First-principles data

When orthorhombic TiGeO4 in No. 65 is calculated with r2SCAN, the lattice thermal conductivity along the most conductive direction at 300 K (BTE, r2SCAN) is 27.61 W/m·K.